{"formula": "zinc-blende GaP", "sg": "F-43m", "case": "interstitial F, charge -1", "xc": "r²SCAN", "radial distance R of the 4 nearest Ga atoms from F [Å]": 2.25, "radial force constant k_r between F and each of its 4 nearest Ga neighbours [eV/Å²]": -0.4, "radial distance R of the 6 nearest P atoms from F [Å]": 2.81, "radial force constant k_r between F and each of its 6 nearest P neighbours [eV/Å²]": 2.3}